Simulation summary

formula	symmetry	case	theory	remark	result
CeNiMg	P-62m	-	SevenNet-l3i5 (machine-learned potential)	-	bulk modulus B 62 GPa
HfWO₄	P4/nmm	-1% biaxial strain in the (001) plane	PET-OMat-S (machine-learned potential)	-	V/N 10.6 Å3/atom
TaRh	Pmma	-	PET-OMAD-S (machine-learned potential)	-	bulk modulus B 238 GPa
Sc₂S₂Te	Immm	-1.5% biaxial strain in the (001) plane	GW (G0W0@r²SCAN)	-	calculated energy gap 1.98 eV
ZrPtSe₂Te₂	P-3m1	-	HSE06	doubtful: it includes the strain energy of another functional's geometry	ΔEf -0.75 eV/atom
CrCoF₆	R-3	-	vdW-DF-cx	-	total magnetic moment per atom 0.12 Bohr magnetons per atom
copper selenophosphate	Pmn2₁	+3% uniaxial strain along [100]	SevenNet-l3i5 (machine-learned potential)	-	E_strain 2.445 meV/atom; stress along the uniaxial loading direction (positive for tension) 1.243 GPa
Ga₂Al₄Sb₅As	Cm	-	LDA	-	CBM effective mass 0.06 m_e